DFT results

| formula | symmetry | system | theory | result |
|---|---|---|---|---|
| ZrY2O5 | Cmcm | - | DFT-r2SCAN | average volume per atom 15.6 Å^3/atom |
| AlMo4Se8 | F-43m | (100) surface | RPBE | O adsorption energy (RPBE) 0.59 eV; CO adsorption energy using the revised PBE functional of Hammer, Hansen and Nørskov -1.00 eV; O adsorption energy minus CO adsorption energy (RPBE) 1.59 eV |
| BeHg2Te3 | Cmc2_1 | (110) slab | r2SCAN+rVV10 | γ_surf 0.30 J m-2 |
| Zr9O2N4 | P-3c1 | neutral N-site vacancy, nitrogen chemical potential at its upper limit | DFT-r2SCAN | energy of formation 3.78 eV |
| wurtzite CdSe | P6_3mc | H interstitial | r2SCAN, against HSE06's band edges | formation energy of H_i⁺ at the VBM 0.65 eV |
| Cu2Ir4B3 | Amm2 | - | DFT-r2SCAN | net magnetic moment μ 0.00 μB per atom |
| SnCdCuAgTe4 | I-4 | - | DFT-HSE06 | calculated bandgap 0.61 eV |
| AlNaTe2 | I4/mcm | (110) slab | DFT-r2SCAN | γ_surf 0.14 J m-2 |
| Ta2GaC MAX phase | P63/mmc | (10-11) surface, slab: large | BEEF-vdW, on RPBE's structures | ΔE_ads of H* (DFT, BEEF-vdW) -1.40 eV |
| NiLaI | P6_3/mmc | - | r2SCAN+rVV10 | ρ_calc 6.15 g/cm³; E_hull (compound itself excluded from the hull) 39 meV per atom; E_coh 4.49 eV atom⁻¹; N(EF) 0.79 per eV per atom |
| HgCe3O | Pm-3m | - | r2SCAN+rVV10 | average volume per atom 23.5 Å^3/atom |
| Ga2Mn | P4/mmm | - | DFT-r2SCAN | ρ_calc 6.71 g/cm³; E_hull (compound itself excluded from the hull) 25 meV per atom; E_coh 3.13 eV atom⁻¹; N(EF) 0.38 per eV per atom |
| Ni2La2I | C2/m | - | r2SCAN+rVV10 | area-weighted mean surface energy from the Wulff construction 0.81 J m-2; surface area fraction of the dominant form on the equilibrium crystal shape 33 %; Wulff shape flatness 1.837; elongation of the Wulff shape 1.02; sphericity of the equilibrium crystal shape 0.88; ΔEf (5 nm particle) -0.593 eV atom⁻¹ |
| GeNb3Te6 | Pnma | - | r2SCAN+D4 | exfoliation energy 18.3 meV Å⁻²; exfoliation energy excluding the vdW contribution 5.95 meV Å⁻² |
| Ga2Te5 | I4/m | - | r2SCAN+rVV10 | average volume per atom 31.4 Å^3/atom |
| Gd2Al3 | Fdd2 | - | DFT-r2SCAN | modulus of rigidity 44 GPa; Young's modulus E 109 GPa |